Simulation summary

r²SCAN+rVV10 with HSE06 band edges gives Cmc21 WP2(021) on P42/mnm MgH2(110) (remark: this method failed a lab check: a barrier's change between two metals on one substrate) an n-type Schottky barrier of 1.22 eV and a p-type Schottky barrier of 3.66 eV.
r²SCAN+rVV10 with HSE06 band edges gives P21/c Co2Al9(001) on Fdd2 Ba3P4(110) (remark: this method failed a lab check: a barrier's change between two metals on one substrate) an n-type Schottky barrier of 0.205 eV and a p-type Schottky barrier of 0.865 eV.
r²SCAN+rVV10 with HSE06 band edges predicts that the RuO₂(100) (P4₂/mnm)/Si₃Ge(112) (P4̄m2) [diamond structure (110)] interface (remark: this method failed a lab check: a barrier's change between two metals on one substrate) has an n-type Schottky barrier of 0.605 eV and a p-type Schottky barrier of 0.220 eV.
r²SCAN+rVV10 with HSE06 band edges predicts that the YGe(010) (Cmcm)/Cu₂MgSiSe₄(010) (Pmn2₁) interface (remark: this method failed a lab check: a barrier's change between two metals on one substrate) has an n-type Schottky barrier of 0.993 eV and a p-type Schottky barrier of 1.12 eV.
r²SCAN+rVV10 with HSE06 band edges gives the Pt₅Se₄(001) (P2₁/c)/Li₂Te(110) (Fm3̄m) interface (remark: this method failed a lab check: a barrier's change between two metals on one substrate) an n-type Schottky barrier of 2.02 eV and a p-type Schottky barrier of 0.898 eV.
r²SCAN+rVV10 with HSE06 band edges predicts that the C(0001) (P6₃/mmc)/Si(111) (Fd3̄m) interface (remark: this method failed a lab check: a barrier's change between two metals on one substrate) has an n-type Schottky barrier of 0.324 eV and a p-type Schottky barrier of 0.792 eV. Experiment gives C on Si a Schottky barrier for electrons of 0.54 eV (n-type Si, graphite contact, approximate) and a Schottky barrier for holes of 0.45 eV (298 K, mechanically exfoliated graphene contact, p-type Si, approximate).
r²SCAN with hybrid band edges gives the interface between amorphous Nd₀.₅Zn₀.₅O₀.₉₁N₀.₂₃ and GaN (remark: a learned potential made the glass; this method failed a lab check: barrier for electrons; 4f levels left out) a conduction-band offset ΔEc (insulator relative to the semiconductor) of 0.500 eV.
r²SCAN+rVV10 with HSE06 band edges gives the NbAs₂(101̄) (C2/m)/CaCN₂(011̄2) (R3̄m) interface (remark: this method failed a lab check: a barrier's change between two metals on one substrate) an n-type Schottky barrier of 3.28 eV and a p-type Schottky barrier of 1.57 eV.